Calculated properties

Task: estimate the DFT (r2SCAN) result for Fe3MnPt (#42) (remark: doubtful: the cells may differ in a second way, such as a distortion that only some of them made, so their differences needn't come from the stated change).
Answer: mean density of states in a window of roughly ±0.4 eV centred on E_F 0.543 states/eV per atom, spin polarization near the Fermi level -24.39 % and largest atomic spin magnetic moment 3.498 μB

Task: estimate the hybrid DFT (HSE06) result for nickel incorporated on the iron sublattice (Ni_Fe) in FeNb2Pd (#123) (12.5% Ni).
Answer: mean density of states in a window of roughly ±0.4 eV centred on E_F 0.650 states/eV per atom

Q: What does r2SCAN+rVV10 give for luzonite (AsCu3S4) (remark: doubtful: the average over energy may be far from the value at the Fermi level itself, and can even change the other way)?
A: The mean density of states in a window of roughly ±0.4 eV centred on E_F is 0.175 states/eV per atom.

Task: estimate the DFT-PBEsol result for CN5Nb2Ti4 (#12).
Answer: mean density of states in a window of roughly ±0.4 eV centred on E_F 0.401 states/eV per atom